DFT results

The reaction O-H* + InCp → O-In* + CpH (InCp = (cyclopentadienyl)indium) at a full inhibitor layer of (dimethylamino)trimethylsilane (bound by SiMe3(NMe2) + H* → SiC3H9* + C2H7N; 2.8 per nm²) on amorphous SiO<sub>2</sub> with 4.1 OH/nm² (supercell area 1.45 nm², p<sub>gas</sub> = 10 Pa) was studied in transition-state theory on rev-vdW-DF2//r2SCAN+rVV10 (remark: not checked against measurements; one patch of a glass that a learned potential made; the slab has a lower form; with estimated vibrations), where its Arrhenius activation energy of the reaction from the adsorbed state at 250 °C equals 1.46 eV, its log10(k/s⁻¹) from the adsorbed state at 250 °C equals -0.9, its log k<sub>b</sub> (base 10, backward reaction, s⁻¹) at 250 °C equals 1.4 and its base-10 logarithm of the reactive sticking coefficient, 250 °C equals -14.5.